Calculated properties

r²SCAN molecular dynamics predicts that the recoil ejection of HfF from the surface of a-HfO2 with OH at 6.7 per nm², then fluorine-substituted (F for OH, 5.0 per nm²) (HfF kicked as a unit along the outward surface normal, shared ligands included, bound by 5 Hf-O and 1 F-Hf bonds, Hf 4.36 Å below the topmost atom, 1.19 nm² supercell, T = 0 K) (remark: not checked against measurements; may be off, as the trajectory didn't conserve energy well; a learned potential made the glass) has a kinetic energy left in the outward centre-of-mass motion of HfF2O once free of the surface, estimated for a recoil of 26.71 eV of 0.59 eV.